Computed values

When MgRuIrAl (space group F-43m, #216) is calculated with HSE, the elastic constant C44 is 107.7 GPa, the Poisson's ratio (Hill average) is 0.277, the longitudinal speed of sound in a polycrystal is 5.626 km/s, the transverse speed of sound in a polycrystal is 3.125 km/s and the elastic Debye temperature is 431.6 K.